ordered PtSe₁.₅Te₀.₅ in P3m1, neutral Pt-on-Te antisite defect (PtTe) (site 2 of 2), periodic cell with 36 atoms / BEEF-vdW (remark: doubtful: the average over energy may be far from the value at the Fermi level itself, and can even change the other way) / average DOS within approximately ±0.4 eV of the Fermi level: 0.273 states/eV per atom
indium(I) selenide in C2/m / GGA-PBEsol / a: 11.89 Å / cell parameter along the b axis: 4.344 Å / unit-cell parameter c: 7.954 Å
CaPb2Te3 in Immm, (010) surface, 16.0 Å film / HSE / calculated band gap: 1.6 eV
ordered Mg₀.₂₅Zn₀.₇₅S₀.₆₂₅Se₀.₃₇₅ in P3m1, Li atom occupying a Zn lattice site (LiZn) (site 3 of 6), 1-in-18 replacement / r²SCAN / energy of substitution: 0.4 eV
MnFrBr₃ in P6₃/mmc, neutral Mn self-interstitial (Mnᵢ), periodic cell with 30 atoms / RS-DDH (remark: not the ground state) / calculated largest spacing between adjacent energy levels near the Fermi level: 2.314 eV / total spin moment m_s of the cell: 33 Bohr magnetons / maximum local spin moment: 4.652 Bohr magnetons
CaBi2O6 in P-31m, (11-20) surface, 11.1 Å film / HISS / E_vac − E_VBM: 9.0 eV
Sr4SnP in P4/mmm, (101) surface, 17.4 Å film / HSE / calculated band gap: 0.0 eV
SnTe₅, (100) thin film, ca. 11 Å thick / GGA-PBEsol (remark: doubtful) / average DOS within approximately ±0.2 eV of the Fermi level: 0.497 states/eV per atom
SrIn2SnO6 in R3, Rb substituting for Sr, 1 in 4 / HSE (remark: doubtful: it includes the strain energy of another functional's geometry) / energy of substitution: 6.2 eV
Mg₂TeO₅ in C2/c, neutral Mg-on-Te antisite defect (MgTe), relative to the pure elements, supercell of 48 atoms / optB86b-vdW (remark: doubtful: it includes the strain energy of another functional's geometry) / E_f: 3.4 eV
MgCaGe in Pnma, (001) surface plane, 8.3 Å thin film / HSEsol+SOC / E_vac − E_VBM: 2.7 eV
ordered PbS₀.₈Se₀.₂ in I4/m / AM05 (remark: doubtful: it includes the strain energy of another functional's geometry) / E_f: -0.6 eV/atom
Co4InS8 in F-43m / PET-OMat-S (machine-learned potential) / bulk modulus B: 67 GPa
CuPtMg₄ in I422, (100) surface plane, 12.8 Å thin film / optB88-vdW (remark: doubtful: it includes the strain energy of another functional's geometry) / surface energy per unit area: 1.2 J/m^2
HfScAl3 in C2 / PET-OMat-S (machine-learned potential) / E_f: -0.4 eV/atom
wolframite-type nickel molybdate / HSE (remark: not the ground state) / net magnetic moment μ: 0.3 Bohr magnetons per atom
In₇Au₂Ba₃ in C2/m, neutral Ba monovacancy (VBa) (16-fold site), periodic cell with 36 atoms / r²SCAN / average DOS within approximately ±0.4 eV of the Fermi level: 0.455 states/eV per atom
CuAsSe in Pnma, (100) surface plane, 5.8 Å thin film / HSE (remark: doubtful) / calculated lowest direct band-gap energy E_dir: 0.324 eV
ZnMgCa₂N in P4/mmm / HSE12s / average DOS within approximately ±0.4 eV of the Fermi level: 0.479 states/eV per atom / polycrystalline shear modulus in the Voigt-Reuss-Hill approximation: 36.97 GPa / E_Hill: 90.77 GPa / frequency of the highest optical mode at Γ in the computed cell: 494.1 1/cm / Poisson's ratio (Voigt–Reuss–Hill average): 0.228 / longitudinal wave speed c_L in a polycrystal: 5.965 km/s
Bi₂Ca₂Ba₂S in Fmmm / PET-OMAD-S (machine-learned potential) / volume per atom: 35 Å³/atom
ZrTe2 in C2/m, (001) surface, 14.5 Å film / HSE / workfunction: 4.5 eV
MgPt3O6 in Cmmm, Sc substituting for Mg, 1 in 4 / AM05 (remark: doubtful) / total spin moment m_s of the cell: 0.002 Bohr magnetons / maximum local spin moment: 0.000 Bohr magnetons
Hf3Zr2CN4 in I4/mmm, (110) surface, 9.1 Å film / HSE12s / calculated band gap: 0.0 eV
pyrite-type GeN₂, Ta atom occupying a Ge lattice site (TaGe), 1-in-8 replacement / r²SCAN / total spin moment m_s of the cell: 1 Bohr magnetons
Bi₅Pb₂Ba₄ in P2/m / PET-OMat-S (machine-learned potential) / bulk modulus B: 28 GPa
Al₆Au₅Ag₃ in Amm2 / EAM (force field) / volume per atom: 17 Å³/atom
RbPbTlBr6 in P312 / HSE / calculated band gap: 2.4 eV
Ga₂Co₅Fe in I4/mmm, Li atom occupying a Ga lattice site (LiGa), 1-in-8 replacement / r²SCAN / energy of substitution: 0.5 eV
trirutile VTa₂O₆, Bi atom occupying a Ta lattice site (Bi_Ta), 1-in-8 replacement / BEEF-vdW (remark: not the ground state) / total spin moment m_s of the cell: 10 Bohr magnetons / maximum local spin moment: 2.181 Bohr magnetons
CdNaAs in Pnma, (001) surface plane, 8.0 Å thin film / GGA-PBEsol (remark: doubtful: the gap is so narrow that the bands may be crossed or inverted) / calculated band gap: 0.1 eV
HfMgSb in P4/nmm, (001) surface plane, 7.3 Å thin film / PBEsol+SOC (remark: doubtful) / workfunction: 3.8 eV
CrTl₂NaCl₆ in P3̄m1, (101̄0) surface plane, 11.9 Å thin film / GGA-PBEsol / EA: 4.1 eV